compound	symmetry	functional	remark	magnetic moment per atom [Bohr magnetons per atom]
NbO2Cl	Pnma, #62	r2SCAN+D4	-	0.00
Nb2V3Ga	Amm2, #38	r²SCAN	-	0.00
CsAgF4	I4/mcm, #140	r2SCAN+rVV10	-	0.00
Li2PbSiS4	I-42m, #121	r²SCAN	-	0.00
Ho3O4Cl	C2/m, #12	r2SCAN+D4	4f moments left out	0.00
CsLuBeTe3	Cmcm	r2SCAN+rVV10	-	0.00
Li4(BH4)Cl3	P31c	r²SCAN	-	0.00
SrCuGe	P-6m2, #187	r²SCAN	-	0.00
AgBiP2S6	P312	HSE	-	0.00
Ni6SbTe2	I4mm, #107	r²SCAN	the magnetic order is undecided	0.00
TiTc2Ga	Fm-3m, #225	LDA	-	0.00
NaSi2N3	Cmc21, #36	r²SCAN	-	0.00
InBi3	Im-3m	r²SCAN	-	0.00
MnGeTe2	I41/amd, #141	r2SCAN+rVV10	-	0.00
Sr2MgWO6	Fm-3m	r2SCAN+rVV10	-	0.00
Y4HgCl12	C2/m	r2SCAN+rVV10	-	0.00
PbO	P63/mmc	r²SCAN	-	0.00
Zr2Te5	Pmm2, #25	r2SCAN+D4	-	0.00
VO2(OH)	C2, #5	r2SCAN+rVV10	-	0.00
RbScP2O7	R3m, #160	r²SCAN	-	0.00
P4O7S	Cm, #8	r2SCAN+rVV10	-	0.00
LaAlSi	I41md, #109	GGA-PBEsol	-	0.00
LaNi2	P6/mmm, #191	r²SCAN	-	0.00
Ag2TaNbO6	R3, #146	r²SCAN	-	0.00
rhombohedral BiAlO3	R3c	r²SCAN	-	0.00
NbP5O15	P1, #1	r²SCAN	-	0.00
CoNiAs2	Pnnm, #58	r²SCAN	-	0.13
K2Na2ZnP2	R-3m, #166	r2SCAN+rVV10	-	0.00
MoAl11	P-31m, #162	r²SCAN	-	0.00
Rh2PdH2	I-4m2, #119	r²SCAN	-	0.33
BaSn2Bi	P4/mmm, #123	r²SCAN	-	0.00
FePTe	P21/c	r²SCAN	-	0.00